First-principles data

formula, symmetry, system, functional, result
TaNb5Mo6Al4, C2, -2.4% biaxial strain in the (001) plane, DFT-r2SCAN, lattice constant a 6.974 Å; lattice constant b 6.990 Å; lattice constant c 10.31 Å; density 8.784 g/cm³; mean distance to the nearest neighbour 2.554 Å; shortest distance from Ta to its first shell of neighbours 2.590 Å
BaHfH₆ (barium hafnium hydride), "R-3m, No. 166", under 1.5 GPa pressure, optB88-vdW, calculated band gap 0.00 eV